## tetragonal CsPbBr3 (cesium lead bromide) (space group I4/mcm), (110) in-plane biaxial strain of +1.6%, no out-of-plane cell relaxation
PBEsol results
E_strained − E_unstrained: 3.362 meV atom⁻¹
mean in-plane stress σ_∥ (positive = tensile): 0.823 GPa

## monoclinic Ag3AlGa2O6 (space group C2/m), under uniaxial strain of -1% in the [001] direction
CHGNet 0.3.0 (machine-learned potential) results
E_strained − E_unstrained: 0.465 meV atom⁻¹
uniaxial stress (tension positive): -1.240 GPa

## tetragonal Cu2GaBTe4 (space group I-4), +1% uniaxial deformation along [100], cell otherwise fixed
rev-vdW-DF2 results
E_strained − E_unstrained: 0.544 meV atom⁻¹
uniaxial stress (tension positive): 0.793 GPa

## cubic Ba2LuPO6 (space group Fm-3m), +0.8% (001) biaxial strain
PBEsol+D3(BJ) results
E_strained − E_unstrained: 1.514 meV atom⁻¹
mean in-plane stress σ_∥ (positive = tensile): 2.686 GPa

## GeSi3 (space group Cmcm), -1.5% biaxial strain in the (001) plane
PBEsol results
E_strained − E_unstrained: 5.763 meV atom⁻¹
mean in-plane stress σ_∥ (positive = tensile): -3.023 GPa

## 2H-gallium phosphide, +3.6% (10-10) biaxial strain
PBEsol results
E_strained − E_unstrained: 27.17 meV atom⁻¹
mean in-plane stress σ_∥ (positive = tensile): 5.948 GPa

## TiCu3 (space group Pmmn), -1% uniaxial strain along [010]
PET-OMAD-S (machine-learned potential) results
E_strained − E_unstrained: 0.486 meV atom⁻¹
uniaxial stress (tension positive): -1.242 GPa

## monoclinic YNbO4 (yttrium niobate) (space group P2/c), under uniaxial strain of +2.4% in the [100] direction
CHGNet 0.3.0 (machine-learned potential) results
E_strained − E_unstrained: 3.866 meV atom⁻¹
uniaxial stress (tension positive): 4.127 GPa

## L10 VIr (space group P4/mmm), strained +3.6% in shear between [110] and [001]
MACE-MPA-0 (machine-learned potential) results
E_strained − E_unstrained: 6.242 meV atom⁻¹
shearing stress (τ): 4.028 GPa

## tetragonal Ba2SeH2 (space group I4/mmm), -1% (100) biaxial strain
PBEsol results
E_strained − E_unstrained: 1.229 meV atom⁻¹
mean in-plane stress σ_∥ (positive = tensile): -0.859 GPa

## orthorhombic Ga2AlN2P (space group Imm2), (001) in-plane biaxial strain of +2.4%, no out-of-plane cell relaxation
PET-MAD-S 1.6 (machine-learned potential) results
E_strained − E_unstrained: 14.40 meV atom⁻¹
mean in-plane stress σ_∥ (positive = tensile): 6.624 GPa

## rhombohedral Cd2Fe3Si (space group R-3m), +1.6% (0001) biaxial strain
mBEEF results
remark: doubtful
E_strained − E_unstrained: 3.869 meV atom⁻¹